Computed values

Calculations on the recoil ejection of Cl from the surface of Cl-modified (100) Si (2×1 reconstruction, starting termination of 1 OH + 1 H per dimer, OH on one side of the row only, 1.7 Cl-for-OH substitutions per nm²) (one trajectory with 5.115 eV imparted along the outward normal to Cl lying 0.10 Å below the uppermost atom and held to the surface by 1 Cl-Si bond, 1.18 nm² surface cell at 0 K) with r²SCAN molecular dynamics yield a F_restoring on Cl at t = 10.3 fs of 2.37 eV/Å, a F_restoring on Cl at t = 22.3 fs of 2.11 eV/Å, a F_restoring on Cl at t = 34.3 fs of 1.71 eV/Å, a F_restoring on Cl at t = 50.8 fs of 1.24 eV/Å and a F_restoring on Cl at t = 70.3 fs of 0.56 eV/Å. Calculations on the recoil ejection of Cl from the surface of chlorine-terminated germanium (111) surface with one Cl on each topmost atom (T = 0 K, cell area A = 1.25 nm², E_recoil = 3.943 eV, outward and ⊥ surface, outermost Cl bound to 1 surface Ge, single trajectory) with r²SCAN molecular dynamics yield a F_restoring on Cl at t = 13.38 fs of 2.51 eV/Å, a F_restoring on Cl at t = 25.88 fs of 2.04 eV/Å, a F_restoring on Cl at t = 45.57 fs of 1.39 eV/Å, a F_restoring on Cl at t = 71.47 fs of 0.50 eV/Å and a F_restoring on Cl at t = 102.73 fs of 0.25 eV/Å. Calculations on the recoil ejection of Cl from the surface of Si0.5Ge0.5(100)-(2×1), with one H on each dimer atom, then modified (H replaced by Cl: 6.5 per nm²) (T = 0 K, cell area A = 1.22 nm², E_recoil = 4.014 eV, outward and ⊥ surface, outermost Cl bound to 1 surface Ge, single trajectory) with r²SCAN molecular dynamics yield a F_restoring on Cl at t = 13.19 fs of 2.34 eV/Å, a F_restoring on Cl at t = 25.17 fs of 1.98 eV/Å, a F_restoring on Cl at t = 43.24 fs of 1.44 eV/Å, a F_restoring on Cl at t = 66.26 fs of 0.68 eV/Å and a F_restoring on Cl at t = 94.08 fs of 0.32 eV/Å. Calculations on the recoil ejection of Cl from the surface of surface obtained by adding 1.3 Cl atoms per nm² to bare Ru(0001) (individual trajectory of chlorine recoiling perpendicularly outward from the very top of the slab, initial kinetic energy 4.048 eV, 3 Cl–Ru bonds to the surface, 0 K, 0.76 nm² cell) with r²SCAN molecular dynamics yield a F_restoring on Cl at t = 12.99 fs of 2.03 eV/Å, a F_restoring on Cl at t = 24.35 fs of 1.91 eV/Å, a F_restoring on Cl at t = 40.87 fs of 1.41 eV/Å, a F_restoring on Cl at t = 62 fs of 0.89 eV/Å and a F_restoring on Cl at t = 83.69 fs of 0.43 eV/Å. With r²SCAN molecular dynamics, we obtain for the recoil ejection of Cl from the surface of initially bare TiN(100), then modified (added Cl: 2.8 per nm²) (kick along the outward normal to the Cl atom, which has 1 Cl-Ti bond to the surface and is outermost, 0.71 nm² cell at 0 K, one trajectory after a recoil of 4.378 eV) (remark: the fragment may still share charge with the slab where its flight was stopped) a F_restoring on Cl at t = 10.63 fs of 1.99 eV/Å, a F_restoring on Cl at t = 23.5 fs of 1.79 eV/Å, a F_restoring on Cl at t = 38.79 fs of 1.16 eV/Å, a F_restoring on Cl at t = 55.63 fs of 0.62 eV/Å and a F_restoring on Cl at t = 72.47 fs of 0.32 eV/Å. With r²SCAN molecular dynamics, we obtain for the recoil ejection of Cl from the surface of α-cristobalite SiO2(101) with 4.9 single silanols per nm², then modified (added HCl: 1.2 per nm²) (kick along the outward normal to the Cl atom, which has no covalent bonds to the surface and is outermost, 1.63 nm² cell at 0 K, one trajectory after a recoil of 6.161 eV) a F_restoring on Cl at t = 8.8 fs of 1.17 eV/Å, a F_restoring on Cl at t = 19.3 fs of 1.29 eV/Å, a F_restoring on Cl at t = 28.3 fs of 1.20 eV/Å, a F_restoring on Cl at t = 38.8 fs of 0.97 eV/Å, a F_restoring on Cl at t = 49.3 fs of 0.80 eV/Å and a F_restoring on Cl at t = 61.3 fs of 0.62 eV/Å.